Computed values

| Crystal | Space group | Case | Method | Remark | Result |
|---|---|---|---|---|---|
| Zr4GeSSe9 | Cm | - | LDA | - | electronic DOS in a window of about ±0.4 eV centered on the Fermi energy 0.246 states/eV per atom |
| Hf4WSe6Te4 | P3m1 | - | HSE03 | - | electronic DOS in a window of about ±0.4 eV centered on the Fermi energy 0.219 states/eV per atom |
| In12NiCo3 | Amm2 | under 3 GPa pressure | PBEsol | - | electronic DOS in a window of about ±0.4 eV centered on the Fermi energy 0.420 states/eV per atom |
| GaAlAg4Y6 | C2/m | biaxially strained by +2.4% in the (010) plane, cell otherwise fixed | r²SCAN | - | electronic DOS in a window of about ±0.4 eV centered on the Fermi energy 0.747 states/eV per atom; E(ε) − E(0) 13.05 meV/atom; average of the two in-plane principal stresses (tension taken as positive) 3.409 GPa |
| Zr2MnS4 | Fd-3m | spins alternating (001) planes | SCAN+rVV10 | - | electronic DOS in a window of about ±0.4 eV centered on the Fermi energy 0.468 states/eV per atom; largest single-site spin moment (m_max) 4.072 μ_B |
| Pt3Pd5V4 | C2 | (001) plane strained biaxially by +3% | r²SCAN | - | electronic DOS in a window of about ±0.4 eV centered on the Fermi energy 0.794 states/eV per atom; average of the two in-plane principal stresses (tension taken as positive) 6.559 GPa |
| Fe9Y2La | R-3m | - | r²SCAN | - | electronic DOS in a window of about ±0.4 eV centered on the Fermi energy 0.773 states/eV per atom; spin polarization ratio near the Fermi energy -58.09 %; largest single-site spin moment (m_max) 2.564 μ_B |
| C12H16Cl2AuN4O2 | P-1 | - | optB88-vdW | doubtful: the average over energy may be far from the value at the Fermi level itself, and can even change the other way | electronic DOS in a window of about ±0.4 eV centered on the Fermi energy 0.074 states/eV per atom |
| In2Au2Al3Sb7 | R3m | - | r²SCAN | - | electronic DOS in a window of about ±0.4 eV centered on the Fermi energy 0.261 states/eV per atom |
| VMo3S8 | P-6m2 | (0001) plane strained biaxially by -0.75% | MS-B86bl | - | electronic DOS in a window of about ±0.4 eV centered on the Fermi energy 0.100 states/eV per atom; spin polarization ratio near the Fermi energy -42.81 %; largest single-site spin moment (m_max) 0.952 μ_B |
| V5B6 | Cmmm | - | TM | - | electronic DOS in a window of about ±0.4 eV centered on the Fermi energy 0.372 states/eV per atom |
| Co4Fe5Si3 | Imm2 | - | HISS | - | electronic DOS in a window of about ±0.4 eV centered on the Fermi energy 0.140 states/eV per atom; spin polarization ratio near the Fermi energy 55.07 %; largest single-site spin moment (m_max) 3.316 μ_B |
| CuSrTeO6 | P-31c | - | PBEsol | - | electronic DOS in a window of about ±0.4 eV centered on the Fermi energy 0.506 states/eV per atom |
| Os2FeZrB2 | Cmmm | 120° spiral spin structure | r²SCAN | - | electronic DOS in a window of about ±0.4 eV centered on the Fermi energy 0.433 states/eV per atom; largest single-site spin moment (m_max) 2.013 μ_B |
| ZnIr2Mn | R-3m | - | PBEsol | - | electronic DOS in a window of about ±0.4 eV centered on the Fermi energy 0.619 states/eV per atom; largest single-site spin moment (m_max) 3.048 μ_B |
| Hf3ZrS5Te3 | P3m1 | +1.6% biaxial strain in the (0001) plane | rev-vdW-DF2 | - | electronic DOS in a window of about ±0.4 eV centered on the Fermi energy 0.281 states/eV per atom; E(ε) − E(0) 4.666 meV/atom; average of the two in-plane principal stresses (tension taken as positive) 1.966 GPa |